Calculated properties

- monoclinic Au2GeSiY2 [Cm, #8]: PET-OMAD-S (machine-learned potential) volume 20.0 Å³/atom
- triclinic As2SSe3Sr [P1, #1]: HSE06 hybrid DFT volume 29.2 Å³/atom
- TiMo3 [Immm]: N12 volume 15.4 Å³/atom
- tetragonal BiInO2Sc [I4mm, #107]: DFT (PBEsol) volume 18.0 Å³/atom
- tetragonal CuHfSc [P4/nmm, #129]: N12 volume 18.7 Å³/atom
- Zn3CdGe4N8 [P1]: HSE06 hybrid DFT volume 11.8 Å³/atom
- monoclinic N2ScY [C2/m, #12]: DFT (PBEsol) volume 12.8 Å³/atom
- tetragonal NiRh2Zn3 [P4/mmm, #123]: MACE-MPA-0 (machine-learned potential) volume 13.3 Å³/atom